DFT results

formula  space group  functional  layer thickness between outermost nuclei [Å]  layer spacing in the crystal [Å]  shortest contact between layers [Å]
C$_{12}$H$_{14}$CaN$_{2}$O$_{8}$  C2/m  r2SCAN+rVV10  12.15  8.34  1.79
TaNiSe$_{3}$  Ama2  r2SCAN+rVV10  7.89  10.80  3.45